With r2SCAN, we obtain for the polar Pca2₁ phase of ZrO2 with 25 cat.% Sn (stress-free, one quasi-random Zr24Sn8O64 cell, single domain, axis 1 the long one and 3 along the polarization as counted from fluorite) (remark: not checked against measurements) a stiffness coefficient C11 of 107 GPa, a stiffness coefficient C22 of 340 GPa, a stiffness coefficient C33 of 317 GPa, a stiffness coefficient C23 of 105 GPa, a stiffness coefficient C13 of -10 GPa and a stiffness coefficient C12 of 53 GPa.
With transition-state theory on r²SCAN+rVV10, we obtain for the reaction Hf(NMe2)4 → HfC8H24N4(H)* (in which the surface's O-H bond parts, with what it took from the surface in brackets; Hf(NMe2)4 = tetrakis(dimethylamido)hafnium) at a full inhibitor layer of 2,2,6,6-tetramethyl-3,5-heptanedione (enol) (bound by Hthd + OH* → C11H19O2* + H2O; 1.7 per nm²) on a-HfO2 with a surface OH coverage of 6.7 per nm² (1.19 nm² cell, gas at 10 Pa) (remark: not checked against measurements; one patch of a glass that a learned potential made; the product can fall back, so it assumes a further step that takes 1 s; with estimated vibrations) a log10(net TOF / s⁻¹) at 150 °C, without competing reactions of -16.9, a log10(net TOF / s⁻¹) at 250 °C, without competing reactions of -17.0 and a log10(net TOF / s⁻¹) at 350 °C, without competing reactions of -17.6.